Simulation summary

crystal & symmetry & theory & result \\
\hline
Ti3Te2 & I4/mmm & rVV10 & density of states within about 0.4 eV of the Fermi level 0.931 states/eV per atom \\
Ag2HgGeSe2Te2 & Fmm2 & DFT-LDA & lowest optical phonon at the zone centre (negative if imaginary) 14.78 cm⁻¹ \\